DFT results

| Crystal | Space group | System | Theory | Remark | Spin population summed over all In atoms [electrons] | Spin population summed over all O atoms [electrons] | Spin population summed over all Zn atoms [electrons] |
|---|---|---|---|---|---|---|---|
| bixbyite In2O3 | Ia-3 | Zn on In's site, charge +1, spin 1, on the In site with 6 O at a mean 2.19 Å, about C2 symmetry | DD-PBE0 on HSE06 geometries | a lower, rearranged state exists | -0.05 | 2.04 | 0.01 |